| Formula | Symmetry | System | Theory | Remark | Result |
|---|---|---|---|---|---|
| Fe6CoNi5 | P4/mmm | +3% biaxial strain in the (001) plane, other dimensions held | GGA-PBEsol | doubtful: the average over energy may be far from the value at the Fermi level itself, and can even change the other way | electronic DOS in a window of about ±0.4 eV centered on the Fermi energy 0.893 states/eV per atom |
| TiVSi$_4$ | #13 | [100] axis strained by +2%, remaining dimensions unchanged | r²SCAN | - | electronic DOS in a window of about ±0.4 eV centered on the Fermi energy 0.372 states/eV per atom; energy relative to the unstrained structure 4.750 meV atom⁻¹; applied uniaxial stress (σ > 0 for tension) 5.674 GPa |
| monoclinic GeBiSbTe₄ | C2/m | +1% biaxial strain in the (010) plane | r²SCAN | doubtful: the average over energy may be far from the value at the Fermi level itself, and can even change the other way | electronic DOS in a window of about ±0.4 eV centered on the Fermi energy 0.411 states/eV per atom |
| VNbO$_4$ | #14 | - | optB88-vdW | - | electronic DOS in a window of about ±0.4 eV centered on the Fermi energy 0.435 states/eV per atom; near-E$_F$ spin polarization 70.95 %; largest on-site spin moment 1.625 μ_B |
| Ti2CoNi3Si6 | Amm2 | +2% uniaxial strain along [001] | GGA-PBE | - | electronic DOS in a window of about ±0.4 eV centered on the Fermi energy 0.319 states/eV per atom |
| orthorhombic Mo₃ReS₈ | Pmm2 | -2% biaxial strain in the (010) plane | rev-vdW-DF2 | - | electronic DOS in a window of about ±0.4 eV centered on the Fermi energy 0.232 states/eV per atom; energy relative to the unstrained structure 10.73 meV atom⁻¹; average in-plane stress (σ$_{xx}$ + σ$_{yy}$)/2 (tensile > 0) -4.885 GPa |
| In$_4$GaAs$_3$N$_8$ | #156 | - | GGA-PBEsol | - | electronic DOS in a window of about ±0.4 eV centered on the Fermi energy 0.124 states/eV per atom |
| Zr$_5$Sn$_3$O | #193 | - | r²SCAN | - | electronic DOS in a window of about ±0.4 eV centered on the Fermi energy 0.481 states/eV per atom |
| In$_3$Na$_5$O$_4$ | #12 | - | GGA-PBE | - | electronic DOS in a window of about ±0.4 eV centered on the Fermi energy 0.231 states/eV per atom |
| CSi$_{11}$ | #8 | - | GFN1-xTB (tight binding) | - | electronic DOS in a window of about ±0.4 eV centered on the Fermi energy 0.112 states/eV per atom |
| Ru$_2$CoSn | #221 | - | r²SCAN | - | electronic DOS in a window of about ±0.4 eV centered on the Fermi energy 0.763 states/eV per atom; near-E$_F$ spin polarization -41.29 %; largest on-site spin moment 2.398 μ_B |
| VNbN$_2$ | #156 | P = 10 GPa | BLYP | - | electronic DOS in a window of about ±0.4 eV centered on the Fermi energy 0.629 states/eV per atom |